compound, space group, case, expt., theory, remark, result
cubic CoCu2, Fm-3m, "Ru-for-Co substitution (RuCo), 12.5% Ru", -, LAK, -, density of states within about 0.4 eV of the Fermi energy 0.408 states/eV per atom; spin polarization near E_F -31.26 %; total spin magnetic moment of the cell 16.32 Bohr magnetons; maximum spin magnetic moment on a single atom 2.002 Bohr magnetons
CoFe, R-3m, -, CoFe (Pm-3m): ordered moment 2.9 μB (for Fe), r2SCAN, -, density of states within about 0.4 eV of the Fermi energy 0.746 states/eV per atom; spin polarization near E_F -66.69 %; maximum spin magnetic moment on a single atom 2.913 Bohr magnetons
trigonal CdGeN2 (cadmium germanium nitride), P3m1, -, -, PBEsol, doubtful, density of states within about 0.4 eV of the Fermi energy 0.114 states/eV per atom
SnGe, Cm, "P substituting for Ge (site 1 of 5), 1 in 15", -, BLYP, -, density of states within about 0.4 eV of the Fermi energy 0.208 states/eV per atom